DFT results

Q: What does r²SCAN give for Cs<sub>2</sub>AuCl (No. 166)?
A: The formation enthalpy is -1.27 eV atom⁻¹.

Task: estimate the HSE result for MoNbRuCu (No. 10).
Answer: formation enthalpy 0.06 eV atom⁻¹